{"formula": "HfMoAl₆", "sg": "#123", "xc": "r²SCAN", "mean Bader charge (Hf) [e]": 0.61, "mean Bader charge (Mo) [e]": -1.98, "mean Bader charge (Al) [e]": 0.23}
{"formula": "BaSrAl₂Si₂", "sg": "#164", "xc": "r²SCAN", "mean Bader charge (Ba) [e]": 1.13, "mean Bader charge (Sr) [e]": 1.34, "mean Bader charge (Al) [e]": 1.17, "mean Bader charge (Si) [e]": -2.41}
{"formula": "CaRh₃O₆", "sg": "#11", "xc": "r²SCAN", "mean Bader charge (Ca) [e]": 1.60, "mean Bader charge (Rh) [e]": 1.41, "mean Bader charge (O) [e]": -0.97}
{"formula": "Sr₂CaMg₃", "sg": "#123", "xc": "r²SCAN", "mean Bader charge (Sr) [e]": 1.14, "mean Bader charge (Ca) [e]": 1.20, "mean Bader charge (Mg) [e]": -1.16}
{"formula": "AgZnAl₂", "sg": "#160", "xc": "r²SCAN", "mean Bader charge (Ag) [e]": -0.47, "mean Bader charge (Zn) [e]": -0.22, "mean Bader charge (Al) [e]": 0.35}
{"formula": "GaPBr", "sg": "#166", "xc": "r2SCAN+rVV10", "mean Bader charge (Ga) [e]": 1.06, "mean Bader charge (P) [e]": -0.61, "mean Bader charge (Br) [e]": -0.45}
{"formula": "TlV5Se8", "sg": "Cm", "xc": "r²SCAN", "mean Bader charge (Tl) [e]": 0.66, "mean Bader charge (V) [e]": 1.37, "mean Bader charge (Se) [e]": -0.94}
{"formula": "Ac2MgHfO6", "sg": "P21/c", "xc": "r²SCAN", "mean Bader charge (Mg) [e]": 1.76, "mean Bader charge (Ac) [e]": 2.26, "mean Bader charge (Hf) [e]": 2.62, "mean Bader charge (O) [e]": -1.48}
{"formula": "Ba₄GeP", "sg": "#141", "xc": "r²SCAN", "mean Bader charge (Ba) [e]": 1.12, "mean Bader charge (Ge) [e]": -2.39, "mean Bader charge (P) [e]": -2.08}
{"formula": "Ba₄Zr₃TiO₁₂", "sg": "#123", "xc": "r²SCAN", "mean Bader charge (Ba) [e]": 1.58, "mean Bader charge (Zr) [e]": 2.64, "mean Bader charge (Ti) [e]": 2.32, "mean Bader charge (O) [e]": -1.38}
{"formula": "TlScI₄", "sg": "#12", "xc": "r2SCAN+rVV10", "mean Bader charge (Tl) [e]": 0.60, "mean Bader charge (Sc) [e]": 1.80, "mean Bader charge (I) [e]": -0.60}
{"formula": "KTl₂TbBr₆", "sg": "#146", "xc": "r2SCAN+rVV10", "mean Bader charge (K) [e]": 0.84, "mean Bader charge (Tl) [e]": 0.71, "mean Bader charge (Tb) [e]": 2.03, "mean Bader charge (Br) [e]": -0.72}